When the reaction [C2H5O]* + MoO2Cl2 → Cl* + [C2H5O]MoO2Cl at a full inhibitor layer of ethanol (bound by EtOH + OH* → C2H5O* + H2O; 3.4 per nm²), less one molecule per cell, on amorphous SiO$_{2}$ surface bearing 4.1 OH groups per nm² (1.45 nm² cell) is calculated with optB88-vdW//r2SCAN+rVV10 (remark: not checked against measurements; one patch of a glass that a learned potential made; the slab has a lower form), the E$_{TS}$ − E(separated reactants) is 0.48 eV, the E$_{a}$ from the adsorbed state is 1.21 eV, the ΔE, separated reactants → adsorbed products is -0.09 eV and the overall energy change of reaction from isolated reactants to isolated products is 0.47 eV.